DFT results

## ThSi2-type barium digermanide
DFT-PBEsol results
remark: doubtful
isotropically averaged Drude plasma energy: 2.760 eV
ab-plane unscreened plasma frequency: 2.969 eV
c-axis Drude plasma frequency: 2.287 eV

## NiPdSi2 (space group Cm, No. 8)
hybrid DFT (HSE06) results
theoretical band gap: 0.00 eV

## CsKAuAs (space group Ama2)
hybrid DFT (HSE06) results
atomic volume: 34.4 Å^3/atom

## Sr3CaS4 (space group P4/mmm, No. 123), biaxially strained by +3% in the (100) plane
DFT (LDA) results
atomic volume: 26.0 Å^3/atom

## NbFeNiIn (space group Imm2)
hybrid DFT (HSE06) results
atomic volume: 15.1 Å^3/atom

## PbZnO3 (space group R32, No. 155)
DFT (r2SCAN) results
formation enthalpy: -1.19 eV per atom

## 1T-SnSe2 (space group P-3m1)
HSE06+D3(BJ) results
theoretical band gap: 1.34 eV
experimental value: band gap = 1.0 eV (CdI2 type (C6), indirect)

## ZrBi2CaO6 (space group R3, No. 146), P = 4.5 GPa
r²SCAN+D3(BJ) results
atomic volume: 14.1 Å^3/atom

## SnSr6GeNF (space group F-43m, No. 216)
PBEsol+D3(BJ) results
remark: without LO-TO splitting
highest optical phonon frequency at Γ: 423 cm^-1

## CuPt-ordered AlGaAs2
DFT (r2SCAN) results
mass density: 4.485 g cm⁻³
average nearest-neighbor distance ⟨d_NN⟩: 2.455 Å
lattice parameter along the a axis: 4.012 Å
lattice constant c: 19.65 Å
min. NN distance for Ga: 2.458 Å

## CdMg (space group P4/mmm, No. 123)
DFT (r2SCAN) results
electronic density of states near the Fermi level (within about 0.2 eV): 0.314 states/eV per atom
isotropically averaged Drude plasma energy: 8.776 eV
ab-plane unscreened plasma frequency: 8.473 eV
c-axis Drude plasma frequency: 9.353 eV
orientation-averaged ρλ product: 9.193 10⁻¹⁶ Ω m²
(ρλ)_ab: 9.824 10⁻¹⁶ Ω m²

## ZnSrBa2 (space group Cmm2, No. 35)
DFT (r2SCAN) results
lattice parameter along the a axis: 5.784 Å
unit-cell edge length b: 5.792 Å
lattice constant c: 11.14 Å
mass density: 3.807 g cm⁻³
average nearest-neighbor distance ⟨d_NN⟩: 3.600 Å
mean separation ⟨d⟩ between strontium and its 4 closest neighbors: 3.393 Å